Calculated properties

Q: What does DFT (r2SCAN) give for Li2TlInS4 in I-4?
A: The electron density-of-states effective mass is 0.36 mₑ, the effective DOS Nc (T = 300 K) is 5.3e+18 per cm³, the spacing of the two lowest CBs is 1.85 eV, the hole effective mass is 1.1 mₑ, the m*_DOS,h is 2.1 mₑ and the effective density of states in the valence band at 300 K is 7.9e+19 per cm³.

Task: estimate the DFT (r2SCAN) result for Ba2SmSbO6 in Fm-3m.
Answer: electron density-of-states effective mass 0.40 mₑ, effective DOS Nc (T = 300 K) 6.3e+18 per cm³, spacing of the two lowest CBs 0.31 eV, hole effective mass 2.4 mₑ, m*_DOS,h 7.7 mₑ and effective density of states in the valence band at 300 K 5.3e+20 per cm³